DFT results

## MgLaAg2 (space group R-3m)
hybrid DFT (HSE06) results
calculated band-gap energy: 0.00 eV

## HfZrTiS6 (space group P3m1)
r²SCAN+D3(BJ) results
lowest zone-center optical phonon frequency (negative if imaginary): 23.08 cm^-1

## YZrSnC (space group P-3m1), same cell size and shape as ScZrSnC
hybrid DFT (HSE06) results
electronic DOS in a window of about ±0.2 eV centered on the Fermi energy: 0.290 states/eV per atom

## CoAlF6 (space group R-3)
PET-OMat-S (machine-learned potential) results
cell volume per atom: 11.9 Å³/atom

## RbMoSeO6 (space group P312), ε_[11-20] = +3%, uniaxial
PET-OMat-S (machine-learned potential) results
total energy per atom referenced to zero strain: 3.486 meV atom⁻¹
uniaxial stress (tension positive): 2.499 GPa

## Y2In2S (space group R-3m), biaxially strained by +2% in the (0001) plane, cell otherwise fixed
DFT (PBEsol) results
remark: without LO-TO splitting
highest optical phonon frequency at Γ: 313 cm^-1

## InCdVBr6 (space group P312)
DFT (PBEsol) results
transverse elastic wave velocity in the polycrystal: 1.246 km/s
θ_D from elastic constants: 133.1 K

## Li2O (space group P4_2/mnm)
DFT (LDA) results
formation energy: -2.05 eV/atom
measured: Li2O (Fm-3m): formation enthalpy -596.9 kJ/mol (298 K)